According to optB86b-vdW, HgP2 (mercury phosphide) in P63/mmc, no. 194 has a formation energy of 0.02 eV atom⁻¹.

At the DFT (PBEsol) level, W2Tc5Ge2 (tungsten technetium germanide) in P3m1, no. 156 shows a formation energy of -0.05 eV atom⁻¹.

According to DFT (r2SCAN), Cs2TiSnW2O8(AsO4)2 in P1 has a formation energy of -2.11 eV atom⁻¹.

According to r²SCAN+rVV10, TlV3O9 (thallium vanadium oxide) in C2/m, no. 12 has a formation energy of -2.21 eV atom⁻¹.

According to r²SCAN+U, Fe3InO6 (iron indium oxide) in Ia-3, no. 206 has a formation energy of -1.71 eV atom⁻¹.

According to DFT (r2SCAN), MoON in I41md, no. 109 has a formation energy of -1.07 eV atom⁻¹.

According to DFT (r2SCAN), NaAgIn2S4 (sodium silver indium sulfide) in Imma, no. 74 has a formation energy of -0.81 eV atom⁻¹.

At the r²SCAN+U level, ZnNi2O4 (zinc nickel oxide) in I41/amd, no. 141 shows a formation energy of -1.22 eV atom⁻¹.

According to r²SCAN+rVV10, CdGa2GeSb4 in I-4, no. 82 has a formation energy of -0.07 eV atom⁻¹.

According to DFT (PBEsol), Mg2HfTiN4 (magnesium hafnium titanium nitride) in R-3m, no. 166 has a formation energy of -1.47 eV atom⁻¹.

At the DFT (r2SCAN) level, Zr2TiAu4 in I4/mmm shows a formation energy of -0.54 eV atom⁻¹.

According to hybrid DFT (HSE06), Ca2Te7O16 in C2 has a formation energy of -1.31 eV atom⁻¹.

According to r²SCAN0, Hf2ZrO6 in I4/m has a formation energy of -3.71 eV atom⁻¹.

According to r²SCAN+U, Ni11Ge2O16 in P-1, no. 2 has a formation energy of -1.35 eV atom⁻¹.

At the DFT (r2SCAN) level, NaCaGaNF in P4/nmm, no. 129 shows a formation energy of -1.66 eV atom⁻¹.

At the DFT (r2SCAN) level, the Hf-Os-Rh compound Hf2OsRh in P4/mmm, no. 123 shows a formation energy of -0.85 eV atom⁻¹.